Calculated properties

r2SCAN+rVV10 gives Cr2AsTe6 (space group P-31m) an absolute value of the spin moment μ<sub>S</sub> at the Cr site (SOC included) of 3.08 μ_B and an absolute value of the spin moment μ<sub>S</sub> at the Te site (SOC included) of 0.15 μ_B. r2SCAN predicts that the Ti-Ir-In compound Ti<sub>6</sub>IrIn (space group Pm-3) has an absolute value of the spin moment μ<sub>S</sub> at the Ti site (SOC included) of 0.29 μ_B. r2SCAN+rVV10 predicts that Rb<sub>2</sub>Ag<sub>2</sub>PuSe<sub>4</sub> (rubidium silver plutonium selenide) (space group C2/m) has an absolute value of the spin moment μ<sub>S</sub> at the Pu site (SOC included) of 4.10 μ_B. r2SCAN+rVV10 predicts that Na<sub>2</sub>AgU<sub>2</sub>Se<sub>6</sub> (sodium silver uranium selenide) (space group C2/m) has an absolute value of the spin moment μ<sub>S</sub> at the U site (SOC included) of 1.53 μ_B.